Calculated properties

r2SCAN on HSE06 geometries gives Sc on Zr's site next to a vacancy of O in monoclinic ZrO2 (P21/c) (charge +2, spin 1/2, on the O site with 3 Zr at a mean 2.09 Å, about C1 symmetry, nucleus: Zr with 6 O at 2.03 to 2.26 Å, 3.61 Å from the atom with the most spin) (remark: the isotropic part is numerically unsure by about 3 MHz; the isotropic part lacks core polarization; in a test radical the isotropic part was over 25% off the all-electron value) an isotropic ⁹¹Zr hyperfine coupling a of 2.44 MHz.